r²SCAN run on Li3Ca2IrO6 (C2/m, #12), 193Ir Mössbauer spectrum finished: iridium quadrupole splitting Δ = 3.07 mm/s, iridium electric field gradient (Vzz) = 19.8 ×10²¹ V/m², asymmetry parameter of the electric field gradient at Ir = 0.23
r²SCAN run on IrPd3B2 (Pm, #6), 193Ir Mössbauer spectrum finished: iridium quadrupole splitting Δ = -1.94 mm/s, iridium electric field gradient (Vzz) = -12.4 ×10²¹ V/m², asymmetry parameter of the electric field gradient at Ir = 0.30
r²SCAN run on Y2IrAgGa4 (Amm2, #38), 193Ir Mössbauer spectrum finished: iridium quadrupole splitting Δ = 1.98 mm/s, iridium electric field gradient (Vzz) = 12.2 ×10²¹ V/m², asymmetry parameter of the electric field gradient at Ir = 0.57
r²SCAN+rVV10 run on PdAuTe4 (C2/m, #12), 197Au Mössbauer spectrum finished: gold quadrupole splitting Δ = -1.43 mm/s, gold electric field gradient (Vzz) = -13.4 ×10²¹ V/m², asymmetry parameter of the electric field gradient at Au = 0.15
r²SCAN run on CoIr2Te6 (C2/m, #12), 193Ir Mössbauer spectrum finished: iridium quadrupole splitting Δ = 1.66 mm/s, iridium electric field gradient (Vzz) = 9.41 ×10²¹ V/m², asymmetry parameter of the electric field gradient at Ir = 0.97
r²SCAN run on La2Rh3Ir2B4 (Fmmm), 193Ir Mössbauer spectrum finished: iridium quadrupole splitting Δ = 2.88 mm/s, iridium electric field gradient (Vzz) = 18.5 ×10²¹ V/m², asymmetry parameter of the electric field gradient at Ir = 0.23
r²SCAN run on RhIrPt2 (I-4m2, #119), 193Ir Mössbauer spectrum finished: iridium quadrupole splitting Δ = 0.37 mm/s, iridium electric field gradient (Vzz) = 2.39 ×10²¹ V/m², asymmetry parameter of the electric field gradient at Ir = 0.00
r²SCAN run on Sr8AuZn2 (P-1, #2), 197Au Mössbauer spectrum finished: gold quadrupole splitting Δ = 1.08 mm/s, gold electric field gradient (Vzz) = 9.33 ×10²¹ V/m², asymmetry parameter of the electric field gradient at Au = 0.77